crystal, space group, system, theory, remark, result
monoclinic HfO2, P21/c, "yttrium replacing hafnium complexed with an oxygen monovacancy, charge 0, spin 1/2, on the O site with 3 Hf at a mean 2.08 Å, about C1 symmetry, nucleus: O with 3 Hf at 2.10 to 2.26 Å and 1 Y at 2.29 Å, 4.5 Å from the atom with the most spin", HSE06, -, local p-channel spin population (PAW-sphere projection) 0.011 electrons
tetragonal SrTiO3, -, "aluminum replacing titanium, charge +1, spin 1, about C1 symmetry, nucleus: Ti with 6 O at 1.84 to 2.14 Å, 2.14 Å from the atom with the most spin, mean of 2 alike", HSE06, some of the distortion may be the host's own, local p-channel spin population (PAW-sphere projection) -0.003 electrons; d-orbital spin population in the atom's PAW sphere -0.018 electrons
beta-Si3N4, P63/m, "nitrogen-on-silicon antisite defect, charge +2, spin 1/2, about Cs symmetry, nucleus: N with 3 Si at 1.72 to 1.76 Å, 2.77 Å from the atom with the most spin, mean of 2 alike", HSE06, -, local p-channel spin population (PAW-sphere projection) 0.046 electrons
InGaZnO4, P2/m, "vacancy of Ga, Ga and Zn ordered in rows, charge -2, spin 1/2, about Cs symmetry, nucleus: O with 2 Zn at 1.97 Å and 1 Ga at 2.15 Å, with the most spin", HSE06, "this charge is never the stable one; a lower, rearranged state exists; the state is in doubt", local p-channel spin population (PAW-sphere projection) 0.694 electrons
rutile TiO2, P42/mnm, "Al on Ti's site next to a vacancy of O, charge 0, spin 1/2, about C1 symmetry, nucleus: O with 2 Ti at 1.81 to 2.08 Å and 1 Al at 1.86 Å, 2.08 Å from the atom with the most spin", HSE06, -, local p-channel spin population (PAW-sphere projection) -0.004 electrons
wurtzite AlN, P63mc, "vacancy of Al next to interstitial H, charge -1, spin 1/2, about Cs symmetry, nucleus: N with 3 Al at 1.87 Å, with the most spin", HSE06, -, local p-channel spin population (PAW-sphere projection) 0.492 electrons
bixbyite In2O3, -, "calcium replacing indium, charge +1, spin 1, on the In site with 6 O at a mean 2.18 Å, about Ci symmetry, nucleus: O with 4 In at 2.12 to 2.25 Å, 2.73 Å from the atom with the most spin, mean of 2 alike", HSE06, "a lower, rearranged state exists", local p-channel spin population (PAW-sphere projection) 0.076 electrons
low quartz (SiO2), -, "gold replacing silicon, charge +1, spin 1, about C1 symmetry, nucleus: O with 1 Si at 1.65 Å and 1 Au at 1.87 Å, 1.87 Å from the atom with the most spin, the higher in isotropic coupling's size of 2 such", HSE06, -, local p-channel spin population (PAW-sphere projection) 0.310 electrons
α-Al2O3, R-3c, "Cr on Al's site, charge 0, spin 3/2, about C3 symmetry, nucleus: O with 3 Al at 1.85 to 1.99 Å and 1 Cr at 1.99 Å, 1.99 Å from the atom with the most spin, mean of 3 alike", HSE06, -, local p-channel spin population (PAW-sphere projection) -0.004 electrons
zircon-type HfSiO4, -, "nitrogen replacing oxygen complexed with an interstitial hydrogen atom, charge +1, spin 1/2, about C1 symmetry, nucleus: N with 1 H at 1.03 Å, 1 Si at 1.75 Å and 2 Hf at 2.23 to 2.69 Å, part of the defect and with the most spin", HSE06, this charge is never the stable one, local p-channel spin population (PAW-sphere projection) 0.512 electrons
m-ZrO2, -, "oxygen monovacancy complexed with an interstitial hydrogen atom, charge -2, spin 1/2, on the O site with 4 Zr at a mean 2.21 Å, about C1 symmetry, nucleus: O with 3 Zr at 2.05 to 2.15 Å, 5.19 Å from the atom with the most spin", HSE06, -, local p-channel spin population (PAW-sphere projection) 0.003 electrons
zincite (ZnO), -, "oxygen–zinc divacancy, charge +1, spin 1/2, about C1 symmetry, nucleus: O with 3 Zn at 1.88 to 1.90 Å, 3.48 Å from the atom with the most spin", HSE06, -, local p-channel spin population (PAW-sphere projection) 0.017 electrons
ordered Hf0.5Zr0.5O2, Pc, "zirconium monovacancy, polar orthorhombic phase, Hf and Zr in alternate (001) planes, charge -3, spin 1/2, about C1 symmetry, nucleus: O with 1 Hf at 2.12 Å, 1 Zr at 2.13 Å and 1 O at 2.20 Å, with the most spin", HSE06, this charge is never the stable one, local p-channel spin population (PAW-sphere projection) 0.666 electrons
wurtzite GaN, -, "gallium-on-nitrogen antisite defect, charge -1, spin 1/2, about Cs symmetry, nucleus: N with 4 Ga at 1.91 to 1.98 Å, 3.27 Å from the atom with the most spin", HSE06, -, local p-channel spin population (PAW-sphere projection) 0.018 electrons